polar orthorhombic (Pca21) ZrO2 with Sr on 3.12% of the cation sites and W on 3.12% of the cation sites, stress-free, one quasi-random Zr30SrWO64 cell, lowest unconstrained path found for polarization reversal in 32 formula units | r2SCAN+rVV10 | V/N_cation at the transition state: 34.45 Å^3 | theoretical bandgap energy (at the transition state): 3.33 eV
polar orthorhombic (Pca21) ZrO2, (011) film at +2% biaxial strain, uniform polarization reversal with oxygen crossing the cation planes, through Pbcm | r2SCAN+rVV10 | V/N_cation at the transition state: 33.70 Å^3 | theoretical bandgap energy (at the transition state): 4.45 eV